1. GaAl2PN2 [P3m1]: DFT (PBEsol) compression modulus 129 GPa
2. WMoRuPt [Ama2]: DFT (r2SCAN) mean atomic volume 15 Å³/atom
3. TaPt [P4/mmm]: hybrid DFT (HSE06) mean atomic volume 16 Å³/atom
4. CsRb2KS2 [P-4m2], +2.4% [100] uniaxial strain: DFT (PBEsol) static dielectric constant 7
5. Mg6Ga3Si2Ge [C2], -0.8% biaxial strain in the (001) plane: BEEF-vdW density of states N(E) averaged over approximately E_F ± 0.4 eV 0.221 states/eV per atom, strain energy E_s 1.009 meV per atom, average in-plane stress (σ_xx + σ_yy)/2 (tensile > 0) -1.054 GPa
6. Mg2Hg4Se5S [Cm]: PET-OMAD-S (machine-learned potential) transverse acoustic velocity v_T in polycrystalline form 1.405 km/s, θ_D^el 157.1 K
7. Cu2ZnCl4 [I-42m]: hybrid DFT (HSE06) (remark: without LO-TO splitting) highest optical phonon frequency at Γ 280 1/cm
8. Hf4RuAl [I422]: DFT (PBEsol) calculated bandgap energy 0.0 eV